PET-MAD-S 1.6+D3(BJ) (machine-learned potential) predicts that Sn2GeS3Se3 (#157) has a modulus of rigidity (Hill average) of 18.51 GPa, an E_VRH of 47.48 GPa, a highest zone-center phonon frequency of the computed cell of 336.4 cm-1, a mixing energy relative to GeSSe and SnSSe in the P3m1 structure of 17.64 meV per atom and a Poisson's ratio (Hill) of 0.283.